Simulation summary

1. Mg₅AuZn₂ (I4/mcm): PBEsol bulk modulus 56 GPa